Task: estimate the r2SCAN result for orthorhombic Cu7Se2S2 [Cmmm].
Answer: Drude plasma frequency 2.62 eV, Fermi-surface rms average of vF 2.81 ×10⁵ m/s, product of electrical resistivity ρ and carrier mean free path λ 21.5 ×10⁻¹⁶ Ω m², min. plasma freq. 2.09 eV, plasma frequency along the direction where it is highest 2.99 eV and resistivity–mean free path product along the best axis 16.7 ×10⁻¹⁶ Ω m²

Q: What does r2SCAN+rVV10 give for orthorhombic In7Bi3 [Cmmm]?
A: The Drude plasma frequency is 6.07 eV, the Fermi-surface rms average of vF is 9.23 ×10⁵ m/s, the product of electrical resistivity ρ and carrier mean free path λ is 13.3 ×10⁻¹⁶ Ω m², the min. plasma freq. is 5.21 eV, the plasma frequency along the direction where it is highest is 6.77 eV and the resistivity–mean free path product along the best axis is 10.9 ×10⁻¹⁶ Ω m².

Task: estimate the r2SCAN result for La3PtIn3Ge2 [P-62m].
Answer: Drude plasma frequency 2.84 eV, Fermi-surface rms average of vF 4.09 ×10⁵ m/s, product of electrical resistivity ρ and carrier mean free path λ 26.0 ×10⁻¹⁶ Ω m², min. plasma freq. 2.74 eV, plasma frequency along the direction where it is highest 3.02 eV and resistivity–mean free path product along the best axis 21.2 ×10⁻¹⁶ Ω m²

Q: What does r2SCAN give for hexagonal Hf2In [P63/mmc]?
A: The Drude plasma frequency is 3.93 eV, the Fermi-surface rms average of vF is 3.58 ×10⁵ m/s, the product of electrical resistivity ρ and carrier mean free path λ is 12.1 ×10⁻¹⁶ Ω m², the min. plasma freq. is 3.01 eV, the plasma frequency along the direction where it is highest is 5.30 eV and the resistivity–mean free path product along the best axis is 7.15 ×10⁻¹⁶ Ω m².

Task: estimate the r2SCAN result for orthorhombic EuMn2GeN [Cmcm].
Answer: Drude plasma frequency 1.53 eV, Fermi-surface rms average of vF 1.63 ×10⁵ m/s, product of electrical resistivity ρ and carrier mean free path λ 43.1 ×10⁻¹⁶ Ω m², min. plasma freq. 0.69 eV, plasma frequency along the direction where it is highest 2.35 eV and resistivity–mean free path product along the best axis 21.2 ×10⁻¹⁶ Ω m²

Task: estimate the r2SCAN result for tetragonal Y2CuAg [P4/mmm].
Answer: Drude plasma frequency 5.08 eV, Fermi-surface rms average of vF 6.33 ×10⁵ m/s, product of electrical resistivity ρ and carrier mean free path λ 12.4 ×10⁻¹⁶ Ω m², min. plasma freq. 5.03 eV, plasma frequency along the direction where it is highest 5.18 eV and resistivity–mean free path product along the best axis 11.6 ×10⁻¹⁶ Ω m²

Q: What does r2SCAN give for tetragonal Sc12TiAl3 [P4/mmm]?
A: The Drude plasma frequency is 1.85 eV, the Fermi-surface rms average of vF is 1.88 ×10⁵ m/s, the product of electrical resistivity ρ and carrier mean free path λ is 31.4 ×10⁻¹⁶ Ω m², the min. plasma freq. is 1.53 eV, the plasma frequency along the direction where it is highest is 1.99 eV and the resistivity–mean free path product along the best axis is 26.5 ×10⁻¹⁶ Ω m².

Q: What does r2SCAN give for monoclinic Ho5Co4Si14 [P21/c]?
A: The Drude plasma frequency is 1.90 eV, the Fermi-surface rms average of vF is 2.74 ×10⁵ m/s, the product of electrical resistivity ρ and carrier mean free path λ is 41.6 ×10⁻¹⁶ Ω m², the min. plasma freq. is 0.94 eV, the plasma frequency along the direction where it is highest is 2.25 eV and the resistivity–mean free path product along the best axis is 28.3 ×10⁻¹⁶ Ω m².